TaOsSb, film with its surfaces parallel to the (110) planes, approximately 13 Å thick, indexed in the ordered unit cell, with P on the outermost Sb sites by MGGAC -> work function Φ 4.19 eV
tetragonal TaTi$_4$C$_5$ (#87), (001) surface plane, 8.7-Å-thick slab by DFT-LDA -> work function Φ 4.28 eV
orthorhombic TiIr$_2$ (#65), (010) surface plane, 11.8-Å-thick slab by vdW-DF -> work function Φ 4.43 eV
tetragonal Ti$_2$Ge (#139), (001) surface plane, 14.3-Å-thick slab by r2SCAN+SOC -> work function Φ 3.62 eV